Simulation summary

| Formula | Space group | Case | Method | Remark | Result |
|---|---|---|---|---|---|
| Rh(111) with adsorbed CH<sub>3</sub>C(C)OH | - | - | RPBE//rev-vdW-DF2 | the same calculation in rev-vdW-DF2 missed its lab check | formation energy (against CH4(g), H2O(g) and H2(g)) 3.62 eV |
| clean Ir(111) | - | reaction RuCp2 → Ru(C5H5)* + C5H5* (dissociative adsorption), 1.02 nm² supercell | r2SCAN+rVV10 | not checked against measurements; crowded by its periodic images | reaction energy (from the separated reactants to the product) -3.15 eV |
| amorphous InGaZnO<sub>4</sub> (a-InGaZnO<sub>4</sub>) | - | O atom (bonded to 1 In and 2 Ga; 2.84 Å from the defect) at an O vacancy holding two H (charge 0; as two H on metals; the missing O was bonded to 1 Ga and 3 Zn; nearest metals Zn at 1.7 Å, Zn at 1.9 Å, Zn at 2.5 Å, Ga at 3.1 Å and In at 3.4 Å) | DFT-r2SCAN | not checked against measurements; a learned potential made the glass; with the core hole its sign may differ | initial-state O 1s binding-energy shift (relative to its element's mean in the defect-free film) -0.26 eV; initial-state O 1s binding-energy shift (relative to the same atom without the defect) 0.03 eV |
| gas-phase ion-pair formation e⁻ + InMe(OiPr) → In(OiPr)⁺ + CH3⁻ + e⁻ | - | - | ωB97M-V//ωB97X-D3(BJ) | not checked against measurements | thermochemical threshold energy at 0 K 8.80 eV |
| W(110) surface reaction step Al(CH3)2(s) + WBr5(s) → Al(CH3)2Br(s) + WBr4(s), with (s) denoting an adsorbed surface species | - | - | harmonic transition-state theory on optB88-vdW//rev-vdW-DF2 | the same calculation in rev-vdW-DF2 missed its lab check on barriers; close to its periodic image, so may depend on the cell's size; only an estimate, as no saddle converged; a reactant or product has no intact minimum | log10 of the forward rate constant in s⁻¹ (200 °C, per site at unit coverages) 13.0; log10 of the forward rate constant in s⁻¹ (300 °C, per site at unit coverages) 13.1; log10 of the forward rate constant in s⁻¹ (400 °C, per site at unit coverages) 13.1 |
| amorphous TiO<sub>2</sub> with 4.1 OH/nm² | - | tricarbonyl(trimethylenemethane)ruthenium adsorbed on a full inhibitor layer of 3-hexyne (bound by hexyne + H* → C6H11*; 2.7 per nm²), 1.46 nm² supercell, gas pressure 10 Pa | transition-state theory on rev-vdW-DF2//r2SCAN+rVV10 | not checked against measurements; one patch of a glass that a learned potential made; with estimated vibrations | log10 of the equilibrium fractional coverage by the intact molecule, ignoring reactions (250 °C) -10.7 |
| MoHOCl<sub>2</sub>(ads) → MoOCl<sub>2</sub>(ads) + H(ads) on the Mo(110) surface | - | - | harmonic transition-state theory on RPBE//rev-vdW-DF2 | only an estimate, as no saddle converged | log10 of the backward rate constant in s⁻¹ (300 °C, per site at unit coverages) 9.6 |
| polar orthorhombic ZrO<sub>2</sub> | - | Gd<sub>Zr</sub> defect | DFT-HSE06 | - | distance from the Gd atom to its nearest neighbour, O (charge +1) 2.14 Å; displacement of the Gd atom from the lattice site (charge +1) 0.25 Å; distance from the Gd atom to its nearest neighbour, O (charge -1) 2.19 Å; displacement of the Gd atom from the lattice site (charge -1) 0.06 Å |
| gas-phase dissociative electron attachment e⁻ + RhCp(C2H4)(CO) → RhCp(CO)⁻ + C2H4 | - | - | PBE0-D3(BJ)//ωB97X-D3(BJ) | not checked against measurements | thermochemical threshold energy at 0 K 0.56 eV |
| reaction 2 Ru(dmbd)(CO)3(g) + 3 SiH3N(CH3)2(g) → Ru2Si3(s) + 3 CH3NCH2(g) + 6 C2H2(g) + 6 CO(g) + 10 H2(g) | - | dmbd: 2,3-dimethylbutadiene | CCSD(T) with measured sublimation enthalpies and rev-vdW-DF2's formation energy of the solid | - | reaction enthalpy at 298 K 17.32 eV |
| hydroxylated bixbyite Y2O3(111), with 3.1 bridging OH per nm² | - | C atom (in C2H5S; bonded to 3 H and C) of the adsorbed product of the step OH* + EtSH → SEt* + H2O, coverage 0.52 per nm² | HSE06 ΔSCF on r2SCAN+rVV10 geometries | its lab check passed, but had no case like this; the product may have lower forms | core-level C 1s binding energy (from the vacuum level of the adsorbate-free surface, calibrated to one measured line) 289.42 eV |
| [FeF<sub>4</sub>(H<sub>2</sub>O)<sub>2</sub>]⁻(aq) | - | sextet state, octahedral geometry | ωB97M-V/SMD//B3LYP-D4 with no outer waters | - | lowest Wiberg bond order from Fe to F 0.34; highest Wiberg bond order from Fe to F 0.38; Wiberg bond order from Fe to water 0.14 |
| 3-atom Mg cluster on the bare α-Al<sub>2</sub>O<sub>3</sub>(0001) surface | - | most stable configuration found, no reaction with the surface | r2SCAN+rVV10 | this method missed its lab check | binding energy per atom against isolated adatoms (positive if bound) 0.18 eV; energy to detach one atom as an isolated adatom 0.80 eV; energy per atom relative to the bulk metal -0.06 eV; binding energy per atom against free atoms (positive if bound) 1.88 eV |
| Cu(111)/Si-terminated 3C-SiC(111) coincidence interface containing Cl | - | one impurity atom per 0.72 nm², near-coincidence match of 13:9 surface cells, in-plane rotation 13.9°, misfit accommodated by straining SiC -1.4% and -1.4% | RPBE | the same calculation in r2SCAN missed its lab check; an idealized interface, with no sites tried inside the SiC; the conductor would break within itself first | Rice-Wang change in the work of separation per solute atom (negative if embrittling) (solute on the Cu fracture surface) -1.95 eV |
| the reaction cyclo[CH(O)CH2CH2CHCHCH]* → cyclo[CH(O)CH2CHCHCHCH]* + H* on Ru(10-15) | - | - | rev-vdW-DF2 | this method missed its lab check | activation barrier from the adsorbed reactant 0.21 eV |
| amorphous SiO<sub>2</sub> with 4.1 OH/nm² | - | reaction O-[C4H12NSi]* + Hf(MeCp)2Me2 → O-Hf(MeCp)2Me* + [C4H12NSi]Me (Hf(MeCp)2Me2 = dimethylbis(methylcyclopentadienyl)hafnium) at a full inhibitor layer of bis(dimethylamino)dimethylsilane (bound by SiMe2(NMe2)2 + H* → SiC4H12N* + C2H7N; 2.1 per nm²), surface cell area 1.45 nm² | optB88-vdW//r2SCAN+rVV10 | not checked against measurements; a higher saddle may lie on the way; from a constrained structure, not a true saddle; one patch of a glass that a learned potential made; the slab has a lower form | transition-state energy (relative to the separated reactants) 1.60 eV; activation barrier (from the adsorbed state) 2.82 eV |
| amorphous oxide with a metal composition of In:Ga:Zn = 1:1:2 | - | O atom (bonded to 1 In and 2 Zn; 3.97 Å from the defect) at interstitial H (charge +1; as a hydroxyl; nearest metals Zn at 2.4 Å, Zn at 2.6 Å, Zn at 2.9 Å, In at 2.9 Å and In at 3.4 Å) | HSE06 on r2SCAN geometries | such values missed their lab check; a learned potential made the glass | quadrupole coupling C_Q of ¹⁷O 5.13 MHz |
| vapor-phase conversion of TiI4 to Ti((CH3)3CNH)I3 by protonolysis with (CH3)3CNH2 (byproduct HI) | - | - | ωB97M-V//ωB97X-D3(BJ) | - | Eckart tunneling factor at the highest transition state (100 °C) 1.9; Eckart tunneling factor at the highest transition state (200 °C) 1.5; Eckart tunneling factor at the highest transition state (300 °C) 1.3; Eckart tunneling factor at the highest transition state (400 °C) 1.2 |
| BN | F-43m | Cr on B's site, charge +1, 2 unpaired electrons | DFT-HSE06 | from a small supercell, whose images affect the defect strongly | distance from Cr to N (the 4 nearest N) 1.76 Å; stretching force constant between Cr and N (the 4 nearest N) 25.9 eV/Å² |
| beta-Si<sub>3</sub>N<sub>4</sub> | - | Ge<sub>Si</sub>–V<sub>N</sub> center, charge -2, spin 1/2, on the N site with 3 Si at a mean 1.74 Å, about Cs symmetry, nucleus: Si with 4 N at 1.72 to 1.75 Å, 5.16 Å from the atom with the most spin, mean of 2 alike | DD-PBE0 on HSE06 geometries | the isotropic part lacks core polarization | isotropic ²⁹Si hyperfine coupling a -4.94 MHz; axial ²⁹Si hyperfine coupling b (A∥ = a + 2b) -0.87 MHz |
| dissociation of gaseous HfH<sub>2</sub>F⁺ into HfH<sub>2</sub> and F⁺ | - | - | ωB97M-V//ωB97X-D3(BJ) | not checked against measurements; spin-contaminated | dissociation energy at 0 K 17.03 eV |
| CH3 on Se's site in free-standing monolayer 2H-WSe2 | - | - | rev-vdW-DF2 | - | most stable charge with Fermi level in mid gap 1 e |
| orthorhombic Al<sub>3</sub>Ni | Pnma, no. 62 | V<sub>Al</sub> defect, 8d Al sublattice | LAK + defect scattering theory | not checked against measurements | residual resistivity in the dilute limit (averaged over directions) 21.3 μΩ cm per at.% |
| breaking of the In–O bond in the [In(OH)<sub>3</sub>-OSi(OH)<sub>3</sub>]⁻ cluster model of indium silicate by aqueous HF<sub>2</sub>⁻ | - | pathway with the entering group first bound to the metal, at 1 M etchant with 3 more explicit waters | LC-ωPBE-D3(BJ)/SMD//B3LYP-D4 | this method missed its lab check; continuum solvation is poor at so high a charge; includes the metal's uptake of water; the metal may hold too few waters; forms with a further bridge, which can be much lower, were left out | Gibbs energy of the reactant complex relative to the separated reactants (25 °C) -0.1 kJ/mol; Gibbs energy of the first transition state relative to the separated reactants (In-F forms, 25 °C) 13.9 kJ/mol; Gibbs energy of the first intermediate relative to the separated reactants (with the bond whole and a new group other than water on the metal, 25 °C) -12.4 kJ/mol; Gibbs energy of the second transition state relative to the separated reactants (In-F forms, 25 °C) -4.6 kJ/mol; Gibbs energy of the second intermediate relative to the separated reactants (with the bond whole and a new group other than water on the metal, 25 °C) -16.2 kJ/mol; Gibbs energy of the third transition state relative to the separated reactants (2 H transfers, 25 °C) 1.6 kJ/mol |
| Ge(100)-(2×1):H, one H per surface dimer atom | - | reaction Ge-H* + HfCl4 → Ge-Cl* + HfHCl3 (ligand's swap with surface hydrogen), 1.28 nm² supercell | transition-state theory on HSE06-D3(BJ)//r2SCAN+rVV10 | not checked against measurements; the products lie above the transition state | log10 of the rate of crossing the barrier in s⁻¹ (from the gas at 1 Torr, per free site, 100 °C) -5.9; log10 of the rate of crossing the barrier in s⁻¹ (from the gas at 1 Torr, per free site, 200 °C) -4.5; log10 of the rate of crossing the barrier in s⁻¹ (from the gas at 1 Torr, per free site, 300 °C) -3.5; log10 of the rate of crossing the barrier in s⁻¹ (from the gas at 1 Torr, per free site, 400 °C) -2.8; log10 of the rate constant of crossing the barrier in s⁻¹ (from the adsorbed state, 100 °C) -4.2; log10 of the rate constant of crossing the barrier in s⁻¹ (from the adsorbed state, 200 °C) -0.7 |
| tetragonal Mo<sub>5</sub>Si<sub>3</sub> | I4/mcm, no. 140 | (110) face, outer planes as cut: Mo2/Si/Mo2/Mo2Si2 at depths of 0.0/0.1/1.0/2.4 Å, axes: 9.7 × 9.7 × 4.9 Å | optB88-vdW//rev-vdW-DF2 | not checked against measurements | surface energy (at mid-range chemical potentials) 2.85 J/m2 |
| gas-phase reaction Si3H8 + H2O → SiH2(SiH3)(OH) + SiH4 | - | - | PBE0-D3(BJ) | not checked against measurements | reaction enthalpy at 298 K -53.9 kJ/mol; reaction entropy at 298 K and 1 bar -7 J/(mol K) |
| an intermediate of the gas-phase ligand exchange MoOF4 + AlI3 → MoOF3I + AlFI2 | - | singlet, with both the old and the new bonds, off the path | r2SCAN-D4//ωB97X-D3(BJ) | not checked against measurements | enthalpy at 298 K relative to the separated reactants -79.4 kJ/mol |
| the reaction SiIN(C(CH3)(NCH3))(CH3)* → SiN(C(CH3)(NCH3))(CH3)* + I* on Si-terminated IrSi(011) (axes b < a < c) | - | - | optB88-vdW//rev-vdW-DF2 | the same calculation in rev-vdW-DF2 missed its lab check | activation barrier from the adsorbed reactant 0.41 eV |
| amorphous Ga-Zn oxide (Ga:Zn = 2:1) | - | Zn atom (bonded to 4 O; 2.19 Å from the defect) at an O vacancy holding one H (charge +1; as H on metal; the missing O was bonded to 2 Ga and 1 Zn; nearest metals Ga at 1.8 Å, Zn at 2.2 Å, Ga at 2.8 Å, Ga at 3.1 Å and Ga at 3.3 Å) | DFT-r2SCAN | such values missed their lab check; a learned potential made the glass | quadrupole coupling C_Q of ⁶⁷Zn -27.2 MHz; field-gradient asymmetry η 0.32 |
| aqueous acid–base equilibrium C<sub>6</sub>H<sub>16</sub>NO<sub>3</sub>⁺ ⇌ H⁺ + C<sub>6</sub>H<sub>15</sub>NO<sub>3</sub> | - | ligand, in any protonation state: triethanolamine | PBE0-D3(BJ)/SMD//B3LYP-D4 with 12 explicit outer waters | the method's mean absolute error on like measurements is 1.6 log units | pKa at 25 °C 8.9 |
| amorphous oxide with a metal composition of In:Ga:Zn = 3:1:1 | - | Ga atom (bonded to 5 O at 1.85 to 2.16 Å), defect-free quenched configuration #2 | HSE06 on r2SCAN geometries | such values missed their lab check; a learned potential made the glass | quadrupole coupling C_Q of ⁷¹Ga -16.9 MHz |